Computed values

HSE06+BSE gives antifluorite Li₂O (+1% uniaxial deformation along [001], cell otherwise fixed) a binding energy of the lowest direct exciton of 0.958 eV, an energy of the lowest bright exciton of 6.027 eV and a refractive index at 589 nm with excitons of 1.831. Measurements on unstrained Li2O (cubic, Fm-3m) find a refractive index of 1.644 (at 589 nm, 298 K).
HSE06+BSE predicts that scheelite-type LuVO₄ (I4₁/a) (remark: doubtful) has a binding energy of the lowest direct exciton of 0.991 eV, an energy of the lowest bright exciton of 3.565 eV and a refractive index at 589 nm with excitons of 2.302.